* tetragonal Au9CuIn2 in P4/mmm, #123, neutral In vacancy, 24-atom cell, from the pure elements: GGA-PBEsol defect formation enthalpy ΔH_f 0.9 eV